{"compound": "cubic boron nitride", "space_group": "#216", "system": "boron-site chromium, charge 0, spin 3/2, about C2v symmetry, nucleus: B with 4 N at 1.53 to 1.58 Å, 2.66 Å from the atom with the most spin, mean of 4 alike", "method": "DD-PBE0 on HSE06 geometries", "isotropic ¹¹B hyperfine coupling constant [MHz]": 6.30, "dipolar hyperfine coupling T of ¹¹B (A∥ = a_iso + 2T) [MHz]": 1.30, "Voronoi spin population of the atom [electrons]": 0.018}